formula, symmetry, case, theory, remark, result
Ba4HfO6, R-3c, aluminum interstitial, DFT (r2SCAN), -, binding energy of a single interstitial Al atom -2.49 eV; single-Al insertion potential -0.83 V; ΔV_rel(Al_i) 33.1 Å³; change in the cell's net magnetic moment due to a single aluminum interstitial 1 μB
Gd2W4O15, P2_1/c, aluminum interstitial, DFT (r2SCAN), with the framework broken, binding energy of a single interstitial Al atom -0.02 eV
Y5ZrN6, C2/m, aluminum interstitial, DFT (r2SCAN), -, binding energy of a single interstitial Al atom -5.56 eV; single-Al insertion potential -1.85 V; ΔV_rel(Al_i) 15.6 Å³; change in the cell's net magnetic moment due to a single aluminum interstitial 0.00 μB
Pt2Si, I4/mmm, interstitial Al, DFT (r2SCAN), -, binding energy of a single interstitial Al atom -0.55 eV; single-Al insertion potential -0.18 V; ΔV_rel(Al_i) 11.6 Å³; change in the cell's net magnetic moment due to a single aluminum interstitial 0.00 μB
MgRu2O6, P4_2/mnm, aluminum interstitial, DFT (r2SCAN), may include the filling of a band, binding energy of a single interstitial Al atom 5.63 eV; single-Al insertion potential 1.88 V
CaCu6O8, Fm-3m, aluminum interstitial, DFT (r2SCAN), with the framework broken, binding energy of a single interstitial Al atom 5.29 eV
Ta2Nb3C4, C2/m, aluminum interstitial, DFT (r2SCAN), -, binding energy of a single interstitial Al atom -4.52 eV; single-Al insertion potential -1.51 V; ΔV_rel(Al_i) 17.9 Å³; change in the cell's net magnetic moment due to a single aluminum interstitial 0.00 μB
ordered Hf0.5Ti2.5C2, C2/m, aluminum interstitial, DFT (r2SCAN), -, binding energy of a single interstitial Al atom -2.65 eV; single-Al insertion potential -0.88 V; ΔV_rel(Al_i) 16.5 Å³; change in the cell's net magnetic moment due to a single aluminum interstitial 0.00 μB